DFT results

We ran the RPA on a reaction (on r²SCAN's orbitals) on orthorhombic Mn1 Mo1 P1 [Pnma, no. 62] and found that its energy given off on taking up solid S by the RPA is 2.14 eV per S atom. We ran the RPA on a reaction (on r²SCAN's orbitals) on ZrCo2Si2 [I4/mmm] and found that its energy given off on taking up solid S by the RPA is 1.93 eV per S atom. We ran the RPA on a reaction (on r²SCAN's orbitals) on tetragonal Co1 Ga2 [P4/mmm, no. 123] and found that its energy given off on taking up solid S by the RPA is 1.36 eV per S atom. When ThCr2Si2-type SrCo₂Si₂ is calculated with the RPA on a reaction (on r²SCAN's orbitals), the energy given off on taking up solid S by the RPA is 4.62 eV per S atom. When L12 TaCo3 [Pm-3m] (reaction: uptake_S) is calculated with the RPA on a reaction (on r²SCAN's orbitals), the energy given off on taking up solid S by the RPA is 1.68 eV per S atom.